| crystal | symmetry | functional | result |
|---|---|---|---|
| Sn3Bi | No. 71 | r²SCAN+rVV10 | reflectance (λ = 450 nm) 87 %; reflectance (λ = 550 nm) 82 %; reflectance (λ = 633 nm) 85 %; reflectance (λ = 650 nm) 85 % |
| Ba3ScIrO6 | No. 167 | r²SCAN shifted to the HSE06 gap | refractive index for 589 nm light polarised normal to the c axis 2.17; real part of the refractive index for E ∥ c at 589 nm 2.34 |
| ZrCo2Zn20 | No. 227 | r2SCAN | mean atoms-in-molecules (AIM) basin volume for Zr 15.3 Å³; mean atoms-in-molecules (AIM) basin volume for Co 12.5 Å³; mean atoms-in-molecules (AIM) basin volume for Zn 14.0 Å³ |
| Rb3In(OH)6 | R-3c | r2SCAN | average Bader charge of Rb 0.87 e; average Bader charge of In 1.96 e; average Bader charge of O -1.27 e; average Bader charge of H 0.51 e |
| CrNpSe4 | No. 10 | r²SCAN+rVV10 | electron effective mass along a 1.6 m_0; b-axis electron effective mass 2.2 m_0 |
| C11H14Cl2O | P21 | r²SCAN+rVV10 | ΔHf -0.15 eV per atom |
| Cu2MnTe4 | No. 74 | r2SCAN | minimum copper–tellurium bond distance d_min 2.53 Å; minimum manganese–tellurium bond distance d_min 2.72 Å |
| Tl2BaGeBr6 | No. 14 | r²SCAN+rVV10 | electric field gradient Vzz at Tl -5.60 ×10²¹ V/m²; EFG asymmetry parameter η at the Tl site 0.69; electric field gradient Vzz at Ba 3.20 ×10²¹ V/m²; EFG asymmetry parameter η at the Ba site 0.66; abs(CQ) for Ba 18.3 MHz; highest zero-field quadrupole resonance frequency of the Ba nuclei 9.76 MHz |